Computed values

Pd2AgAu [Fm-3m] by GGA-PBEsol → VRH shear modulus G 32.64 GPa, Young's modulus (Voigt–Reuss–Hill average) 91.99 GPa, C11 171.8 GPa, C12 167.8 GPa, C44 99.34 GPa, Hill-averaged Poisson ratio 0.409
magnesium beryllium phosphide (MgBe₂P₂) [P3̄m1] by revPBE → lowest Γ-point phonon frequency excluding acoustic modes (imaginary reported as negative) 159.2 cm⁻¹
rock-salt PbSe [Fm3̄m] by r²SCAN → bulk modulus 52 GPa [expt.: bulk modulus = 47.7 GPa (cubic, from single-crystal elastic constants)]
tantalum tungsten sulfide (TaW₃S₈) [Pmm2], at p = 2 GPa by GFN1-xTB (tight binding) → density of states N(E) averaged over approximately EF ± 0.4 eV 0.284 states/eV per atom